According to a mean-field microkinetic model on RPBE//rev-vdW-DF2 (worse than guessing on published processes), thermal ALD of ZrAl3 on Al-terminated D023-ZrAl3(110) from ZrI4, then Al(CH3CH(CH2)CH3)3 (doses: 10 Pa for 2 s then 100 Pa for 10 s, with 5 s purges) (remark: this model missed its lab check; the cycles deposit an excess of the co-reactant's metal, off the film's composition; the amount may depend on the film's assumed reach; the co-reactant alone keeps depositing its own metal) has a net GPC (Al, 300 °C) of 140 atoms/nm², a net GPC (Zr, 300 °C) of 7.7 atoms/nm², a net GPC (Al, 400 °C) of 2200 atoms/nm² and a net GPC (Zr, 400 °C) of 7.0 atoms/nm².

At the level of a mean-field microkinetic model on RPBE//rev-vdW-DF2 (worse than guessing on published processes), thermal ALD of CuAl2 on Al-terminated θ-CuAl2(001) from Cu(hfac)(vtms), then Al(CH3)3, then H2 (doses: 10 Pa for 2 s then 100 Pa for 10 s then 100 Pa for 10 s, with 5 s purges, hfac: hexafluoroacetylacetonate, vtms: vinyltrimethylsilane, SiC5H12) (remark: this model missed its lab check; the model has no sink for the precursor's carbon, so any that stays limits growth; saturation is unsure, as dense layers rebuild the surface; no growth of CuAl2, with solid C favoured; that may be false, as this functional puts deposition too far uphill) shows a net GPC (Al, 200 °C) of -0.011 atoms/nm².

At the level of a mean-field microkinetic model on r2SCAN+rVV10//rev-vdW-DF2 (worse than guessing on published processes), thermal ALD of Ni2Al3 on Al-terminated Ni2Al3(10-11) from Ni(EtCp)2, then Al(CH3)3, then H2 (doses: 10 Pa for 2 s then 100 Pa for 10 s then 100 Pa for 10 s, with 5 s purges) (remark: this model missed its lab check; the model has no sink for the precursor's carbon, so any that stays limits growth; no growth of Ni2Al3, with solid C favoured; that may be false, as this functional puts deposition too far uphill; not yet steady) shows a net GPC (Al, 200 °C) of 0.0052 atoms/nm² and a net GPC (Ni, 200 °C) of 0.00 atoms/nm².